r2SCAN meta-GGA predicts that boron diffusion along the Σ5 (210)[001] symmetric tilt grain boundary in fcc rhodium (remark: this method missed its lab check) has a migration barrier of the interstitial B (along [001]) of 1.41 eV and a migration barrier of the interstitial B (along [1-20]) of 1.95 eV. DFT (PBEsol) predicts that interphase-boundary diffusion of B along coincidence-matched Rh(111)/N-terminated WC-prototype TaN(0001) (domain-matched at 16:13 surface unit cells, 13.9° twist, TaN carrying strains of 1.5% and 1.5%) (remark: the same calculation in r2SCAN missed its lab check; an idealized interface) has a migration barrier of the interstitial B (along [-101]) of 1.75 eV and a migration barrier of the interstitial B (along [1-21]) of 1.75 eV.